Within DD-r2SCAN, N on O's site next to interstitial H in monoclinic HfO2 [P21/c] (on the O site with 4 Hf neighbours at a mean 2.20 Å, net spin 1 μB at charge -1 and 0 μB at charge -2, in a metastable form at charge -1) (remark: one charge is never the lowest (negative U); the pair isn't bound at some charges) is found to have an offset ΔQ of the potential energy curve minima for charge states -1 and -2 of 3.66 amu^½ Å and a maximum displacement of any atom between the q = -1 and q = -2 geometries of 0.55 angstrom. Within DD-r2SCAN, the hydrogen–carbon complex (Hᵢ–Cᵢ) in Si (total magnetic moment 0 μB for q = +1 and 1 μB for q = 0) is found to have an offset ΔQ of the potential energy curve minima for charge states +1 and 0 of 1.92 amu^½ Å and a maximum displacement of any atom between the q = +1 and q = 0 geometries of 0.33 angstrom. An osmium atom occupying a silicon lattice site in beta-Si₃N₄ [P6₃/m, no. 176] (spin-polarized, total moment 1 μB at charge state -1 and 0 μB at charge state -2, not the lowest-energy structure but a metastable one at charge state -1) was studied in DFT-r2SCAN (remark: one charge is never the lowest (negative U); the spin is unsure), where its offset ΔQ of the potential energy curve minima for charge states -1 and -2 equals 2.32 amu^½ Å and its maximum displacement of any atom between the q = -1 and q = -2 geometries equals 0.15 angstrom. An iridium atom occupying a silicon lattice site in quartz (SiO₂) [P3₂21, no. 154] (spin-polarized, total moment 1 μB at charge state -2 and 2 μB at charge state -3, not the lowest-energy structure but a metastable one at charge state -2) was studied in DD-r2SCAN (remark: the spin is unsure; an unsure charge correction), where its offset ΔQ of the potential energy curve minima for charge states -2 and -3 equals 3.85 amu^½ Å and its maximum displacement of any atom between the q = -2 and q = -3 geometries equals 0.30 angstrom. Within DFT-HSE06, interstitial H near the orthorhombic Hf₀.₅Zr₀.₅O₂(100)/amorphous SiO₂ interface (4.1 Å into the orthorhombic Hf0.5Zr0.5O2 from interface 2, bonded to 1 O at charge +1, bonded to 1 Hf + 2 Zr at charge -1) (remark: one site in one model; its depth differs with its charge; this method missed its lab check; includes rebonding) is found to have a total mass-weighted displacement, +1/-1 of 11.6 amu^½ Å. Within DD-r2SCAN, a ruthenium atom occupying a gallium lattice site in GaAs (total magnetic moment 0 μB for q = +1 and 1 μB for q = 0) is found to have an offset ΔQ of the potential energy curve minima for charge states +1 and 0 of 2.45 amu^½ Å and a maximum displacement of any atom between the q = +1 and q = 0 geometries of 0.12 angstrom. A missing silicon atom in 4H-SiC (at the k site of Si, total magnetic moment 2 μ_B for q = -2 and 1 μ_B for q = -3) was studied in HISS, where its offset ΔQ of the potential energy curve minima for charge states -2 and -3 equals 0.77 amu^½ Å and its maximum displacement of any atom between the q = -2 and q = -3 geometries equals 0.08 angstrom. Within DFT-HSE06, O vacancy near the amorphous Al₂O₃/amorphous InGa₃Zn₂O₈ interface (distance to interface 1 = 0.3 Å, in a-InGa₃Zn₂O₈, nearest neighbors 1 × Al, 1 × Ga, 1 × Zn) (remark: one site in one model; one charge is only metastable; the glass itself may hold the carrier; includes a wider rearrangement of the stack; not converged with the cell's size; a lower structure may be missing; this method missed its lab check; includes rebonding) is found to have a total mass-weighted displacement, +2/0 of 22.4 amu^½ Å. A nitrogen atom occupying an oxygen lattice site in InGaZnO₄ [P2/m, no. 10] (ordered cations, at the O site with nearest neighbours 2 Ga + 2 Zn (d_avg = 2.03 Å), spin moment 1 μB in the 0 charge state and 0 μB in the -1 charge state) was studied in HISS, where its offset ΔQ of the potential energy curve minima for charge states 0 and -1 equals 3.74 amu^½ Å and its maximum displacement of any atom between the q = 0 and q = -1 geometries equals 0.25 angstrom. Within DFT-r2SCAN, a rhenium atom occupying a gallium lattice site in GaN (total magnetic moment 1 μB for q = +1 and 0 μB for q = 0) (remark: one charge would lose its carrier to a band) is found to have an offset ΔQ of the potential energy curve minima for charge states +1 and 0 of 1.61 amu^½ Å and a maximum displacement of any atom between the q = +1 and q = 0 geometries of 0.09 angstrom. Within DD-r2SCAN, a carbon interstitial defect in AlN (spin-polarized, total moment 2 μB at charge state 0 and 1 μB at charge state -1, not the lowest-energy structure but a metastable one at charge state 0) (remark: the spin is unsure) is found to have an offset ΔQ of the potential energy curve minima for charge states 0 and -1 of 1.88 amu^½ Å and a maximum displacement of any atom between the q = 0 and q = -1 geometries of 0.28 angstrom.